Simulation summary

Within rev-vdW-DF2, CH3CHC adsorbed on the Co(0001) surface is found to have a shortest C–Co bond length between adsorbate and surface of 1.87 Å, a r_max(C–C), adsorbate-internal bonds of 1.51 Å and a carbon–hydrogen bond length in the adsorbate of 1.10 Å. CH3CH(CH3)NCH2 adsorbed on Al/Co-terminated CoAl(110) was studied in rev-vdW-DF2, where its shortest C–Co bond length between adsorbate and surface equals 2.03 Å, its shortest C–Al bond length between adsorbate and surface equals 2.48 Å, its shortest H–Co bond length between adsorbate and surface equals 1.62 Å, its shortest N–Al bond length between adsorbate and surface equals 1.97 Å, its shortest N–Co bond length between adsorbate and surface equals 1.99 Å and its carbon–hydrogen bond length in the adsorbate equals 1.24 Å. CH3N(CH2)CH2CH2N(CH3)CH3 adsorbed on Si-terminated CoSi2(111) was studied in rev-vdW-DF2, where its shortest C–Co bond length between adsorbate and surface equals 2.08 Å, its shortest N–Si bond length between adsorbate and surface equals 1.99 Å, its longest C–N bond in the adsorbed species equals 1.52 Å and its length of the C–C bond in the adsorbed state equals 1.52 Å. Within rev-vdW-DF2, CH2NC(CH3)NC adsorbed on Co/Si-terminated CoSi(100) is found to have a shortest C–Co bond length between adsorbate and surface of 1.70 Å, a shortest N–Si bond length between adsorbate and surface of 1.86 Å, a longest C–N bond in the adsorbed species of 1.47 Å and a length of the C–C bond in the adsorbed state of 1.49 Å.